At the SevenNet-0+D3(BJ) (machine-learned potential) level, cubic perovskite YAlO3 shows a VRH shear modulus G of 115.0 GPa, a polycrystalline Young's modulus (Hill) of 290.6 GPa, an elastic stiffness constant C11 of 369.1 GPa, an elastic stiffness constant C12 of 121.9 GPa and an elastic stiffness constant C44 of 109.7 GPa. At the MACE-MPA-0 (machine-learned potential) level, tetragonal SrAl2TiO6 (space group P4/mmm) shows a VRH shear modulus G of 104.4 GPa, a polycrystalline Young's modulus (Hill) of 263.4 GPa, an elastic stiffness constant C11 of 326.1 GPa, an elastic stiffness constant C12 of 132.8 GPa, an elastic stiffness constant C13 of 96.67 GPa and an elastic stiffness constant C33 of 352.0 GPa. According to EAM (force field), B2 CoFe (space group Pm-3m) has a VRH shear modulus G of 68.39 GPa, a polycrystalline Young's modulus (Hill) of 183.0 GPa, an elastic stiffness constant C11 of 221.9 GPa, an elastic stiffness constant C12 of 171.0 GPa, an elastic stiffness constant C44 of 129.1 GPa and a Poisson's ratio (Voigt–Reuss–Hill average) of 0.338. At the PET-OMAD-S (machine-learned potential) level, monoclinic ordered HgS0.5Se0.5 (space group Cm) shows a VRH shear modulus G of 12.98 GPa, a polycrystalline Young's modulus (Hill) of 35.98 GPa, a Poisson's ratio (Voigt–Reuss–Hill average) of 0.386, a longitudinal sound speed in the polycrystalline material of 2.980 km s⁻¹, a transverse elastic wave velocity in the polycrystal of 1.284 km s⁻¹ and a ΘD (elastic) of 144.0 K.